* MgCp2 on bare Pd(111), coverage 0.95 per nm², reacted: split into MgC5H5 (on Pd) and C5H5 (on Pd), 5 Mg-C bonds opened: r2SCAN+rVV10 net Bader charge of the original adsorbate species 0.80 e, adsorption-induced work function change -0.67 eV
* GeH₄ adsorbed on the clean Cu(100) surface, coverage 0.99 per nm², reacted: split into GeH3 (on Cu) and H (on Cu), 1 Ge-H bond opened: r2SCAN+rVV10 net Bader charge of the original adsorbate species -0.50 e, adsorption-induced work function change -0.16 eV